{"compound": "HfO2", "space_group": "No. 137", "system": "Pd-on-Hf substitution (PdHf)", "method": "r2SCAN meta-GGA", "remark": "this charge state isn't settled", "r_min(Pd–O), charge state q = -2 [Å]": 1.97, "Pd displacement from the ideal lattice site, charge state -2 [Å]": 0.99, "r_min(Pd–O), charge state q = -3 [Å]": 2.08, "Pd displacement from the ideal lattice site, charge state -3 [Å]": 0.96, "r_min(Pd–O), charge state q = -4 [Å]": 2.11, "Pd displacement from the ideal lattice site, charge state -4 [Å]": 0.97}